In4P3As (Cm), +0.5% biaxial strain in the (010) plane / PBEsol / d_max from In to its first coordination shell 2.634 Å / out-of-plane strain normal to (010) -0.347 %
Hf4Sn2SiGeO16 (No. 115), -1.6% uniaxial strain parallel to [110] / r²SCAN / V/N 12.0 Å³ per atom
TaPt2Se4Te2 (No. 12) / PBEsol / V/N 23.4 Å³ per atom
B20 FeSi / PET-MAD-S 1.6+D3(BJ) (machine-learned potential) / wavenumber of the lowest-lying optical phonon at the Brillouin zone centre (negative if imaginary) 210.6 cm⁻¹
GaAlAsSb (No. 156) / rSCAN / ΔE_f -0.32 eV/atom
Sm2Co3Ge5 (C2/c) / PBE / ΔE_f -0.59 eV/atom
quartz (SiO2) (No. 152), +2.4% biaxial strain parallel to (0001) / revPBE (remark: doubtful) / orientationally averaged effective hole mass (harmonic average) 3.504 m_e
CeOTe (No. 216) / LDA / orientationally averaged effective hole mass (harmonic average) 1.187 m_e
TaNbO5 (I4mm), at 2 GPa / PBEsol / relative volume change -1.334 %
LuMnHg2 (No. 123) / PBEsol / V/N 20.1 Å³ per atom
Tl2CO3 (C2/m), +4.5% biaxial strain in the (010) plane, other dimensions held / r²SCAN / computed min. direct gap 2.801 eV
Ag4SSe (No. 38) / HSE03 / computed E_g 1.22 eV
wolframite-type ScTaO4 (P2/c) / PBE (remark: doubtful) / orientationally averaged effective hole mass (harmonic average) 3.235 m_e
SnO, sheet, -1% biaxial strain in its plane / LDA / E_vac − E_VBM 5.63 eV
RhSi (No. 14), -1.5% (100) biaxial strain, out-of-plane dimension fixed / PET-OMAD-S (machine-learned potential) / strain energy per atom 9.483 meV/atom / average in-plane stress (σ_xx + σ_yy)/2 (tensile > 0) -8.141 GPa
Sr2Cl2BrI (No. 160), +3.6% biaxial strain parallel to (0001) / PBE / out-of-plane strain normal to (0001) -5.905 %